DFT results

Compound, Space group, System, Method, Remark, Result
Hf2Nb3MoN6, Amm2, -, DFT (r2SCAN), -, "near-Fermi-level density of states (DOS, window half-width ≈ 0.4 eV) 0.326 states/eV per atom"
Sc3ZnN(10-10), R-3c, 7.1 Å slab, DFT (r2SCAN), -, work function 3.13 eV
FePt2Ni, P4/mmm, "substitutional Al impurity at the Ni site, 1/8 substitution", hybrid DFT (HSE06), "doubtful: the run may have ended in a false, metastable or unconverged electronic or spin state", "near-Fermi-level density of states (DOS, window half-width ≈ 0.4 eV) 0.290 states/eV per atom; spin polarization near the Fermi level -37.93 %; total spin moment ms of the cell 42.52 μB; largest atomic spin magnetic moment 3.700 μB"
half-Heusler ZrNiGe(110), F-43m, 4.1 Å slab, r2SCAN+rVV10, -, surface energy γ 2.31 J/m2